Simulation summary

With PBEsol, we obtain for a C_{B} center (3-fold site) in tetragonal YNiB4 (yttrium nickel boride) (I4/mmm) (1-in-16 replacement) a density of states within about 0.4 eV of the Fermi energy of 0.276 states/eV per atom.
With vdW-DF3-opt2, we obtain for a (100)-oriented surface of monoclinic Cd2Zn3S5 (cadmium zinc sulfide) (C2) (d_slab = 17.6 Å) (remark: doubtful: it includes the strain energy of another functional's geometry) a surface energy γ of 0.94 J m-2.